DFT results

ordered In₀.₇₅Ga₀.₂₅N (space group P4̄3m) by HSE06 hybrid DFT (remark: doubtful: it includes the strain energy of another functional's geometry) -> ΔE_mix vs. F4̄3m InN and F4̄3m GaN 34.06 meV per atom